Computed values

SevenNet-0 (machine-learned potential) gives MgPd5Al4 (P4/mmm) an incompressibility of 139 GPa.
PET-OMat-S (machine-learned potential) predicts that orthorhombic TaV3Ge8 (tantalum vanadium germanide) (Immm) has an incompressibility of 139 GPa.
BEEF-vdW gives Al2TeSe (P3m1) an incompressibility of 18 GPa.
MACE-MPA-0 (machine-learned potential) gives rhombohedral Fe-Pd compound FePd (R-3m) an incompressibility of 164 GPa.